Simulation summary

GaAl3P4 (P-43m), Cd on Ga's site, an ordered alloy by r2SCAN meta-GGA -> Q<sub>Bader</sub>(Cd), q = +1 0.61 e, Q<sub>Bader</sub>(Cd), q = 0 0.60 e, Q<sub>Bader</sub>(Cd), q = -1 0.59 e
amorphous InGaZnO_x (In/Ga/Zn molar ratio 2/3/1), O atom (neighbours Ga at 1.81 Å (which has 4 O), Ga at 1.97 Å (6 O), In at 2.16 Å (6 O)), defect-free, quenched sample 4, 1 eV broadening, energy scale calibrated to ZnO's measured peak by r2SCAN with a full core hole (remark: not checked against measurements; a learned potential made the glass) -> σ<sub>peak</sub> (O K-edge absorption, 1st of 2 peaks) 0.96 Mb, oxygen K-edge photoabsorption cross section at peak 2 of 2 1.03 Mb
gaseous Ir(NH3), name: ammineiridium by G0W0@ωB97X-D3(BJ)//ωB97X-D3(BJ) (remark: not checked against measurements) -> ionisation energy of occupied level 7, counted from the highest, degenerate levels grouped 7.8 eV, ionisation energy of occupied level 8, counted from the highest, degenerate levels grouped 14.4 eV, ionisation energy of occupied level 9, counted from the highest, degenerate levels grouped 18.4 eV, ionisation energy of occupied level 10, counted from the highest, degenerate levels grouped 29.5 eV
HCHO adsorbed on Ir(111) precovered with 1.9 hfac per nm², 1.61 nm² cell, hfac: hexafluoroacetylacetonate by rev-vdW-DF2 (remark: this method missed its lab check on clean surfaces; an adsorbed state may be short-lived; the clean surface's cell may differ in width) -> change in adsorption energy relative to the clean surface (positive = weaker binding) 0.03 eV
GeS<sub>2</sub> with an amorphous structure, one CO2 molecule by transition-state theory on r2SCAN+rVV10 (remark: not checked against measurements; a learned potential made the glass; may hold only below about 10^5 Pa; uncertain by an order of magnitude or more; a real film may be far more permeable; in some cells the barrier is only a lower bound for its path) -> median log10 gas permeability over 5 cells (mol·m⁻¹·s⁻¹·Pa⁻¹, dilute limit, 25 °C) -20.9
wurtzite ZnO (P63mc), F on O's site next to a vacancy of Zn, net spin 2 μB at charge +1 and 1 μB at charge 0 by r2SCAN + one-dimensional multiphonon theory with HSE06 coupling (remark: one charge would lose its carrier to a band; depends on the cell's size; from an extrapolated curve; other routes probably dominate; such values missed their lab check badly, and real capture can be far faster) -> electron capture cross-section σ<sub>n</sub> at 300 K via direct multiphonon emission, defect charge q = +1 before capture 5.3e-24 cm²
hydroxylated α-quartz SiO<sub>2</sub>(0001) (9.7 geminal silanols/nm²), etch step (*O)2SiCl2 + HCl(g) + H2O(g) → (*O)SiCl3 + *OH + H2O(g) (HCl breaking the Si-O back bond, with H2O as the proton's relay), 1.44 nm² cell by HSE06-D3(BJ)//r2SCAN+rVV10 with a CCSD(T) cluster correction (remark: not checked against measurements; a proton is already shared or passed in the adsorbed state) -> pre-reaction coadsorption energy of the two molecules (negative values indicate binding) -0.75 eV
tetragonal polymorph of Hf<sub>0.25</sub>Zr<sub>0.75</sub>O<sub>2</sub> (P42/nmc) with silicon replacing 6.25% of the host cations, stress-free, one quasi-random Zr23Hf7Si2O64 cell by DFT-LDA (remark: not checked against measurements) -> mean optical dielectric constant 5.35
bare AlN(10-10), I atom (bonded to Si, and to Al of the surface) of intact adsorbed SiH2I2, coverage 1.08 per nm² by r2SCAN on r2SCAN+rVV10 geometries (remark: at best metastable, as a reacted form is lower) -> initial-state Bader charge of I (no core hole) -0.65 e, final-state partial charge on I from Bader analysis, including the charge of the core hole 0.03 e, core-hole-induced increase in the adsorbate's Bader electron count (overestimates CT) 0.20
reaction MoH2Cp2* → MoH2(cyclo[CCHCHCHCH])(Cp)* + H* on Mo(110) precovered with 4.6 NH per nm², 1.75 nm² cell by harmonic transition-state theory on r2SCAN+rVV10//rev-vdW-DF2 (remark: the same calculation in rev-vdW-DF2 missed its lab check on clean surfaces' barriers; an adsorbate's ring lies on the surface, and has nearly left its metal; the barrier may be too high, as the path starts above the reactants' lowest state; may be too fast, as any rise to the separated fragments isn't counted) -> base-10 logarithm of the forward reaction rate constant in s⁻¹ at 200 °C 1.2, base-10 logarithm of the forward reaction rate constant in s⁻¹ at 300 °C 3.4, base-10 logarithm of the forward reaction rate constant in s⁻¹ at 400 °C 4.9
bare InAs(110), adsorbed product of the step WF6 → WF5* + F*, coverage 0.64 per nm² by r2SCAN on r2SCAN+rVV10 geometries (remark: the product may have lower forms) -> change in the vacuum energy level from the adsorbate-free to the adsorbate-covered surface 0.70 eV
amorphous In-Ga oxide (In:Ga = 3:1), In atom (bonded to 5 O; to 4 O without the defect; 3.83 Å from the defect) at an O vacancy holding one H (charge +1; as H on metal; the missing O was bonded to 2 In and 2 Ga; nearest metals Ga at 1.9 Å, In at 2.3 Å, Ga at 2.4 Å, In at 2.5 Å and Ga at 3.4 Å) by HSE06 on r2SCAN geometries (remark: such values missed their lab check, which had only other elements; a learned potential made the glass; the structure isn't a minimum in HSE06; includes a lasting rearrangement of the glass) -> quadrupole coupling constant C_Q of ¹¹⁵In -172 MHz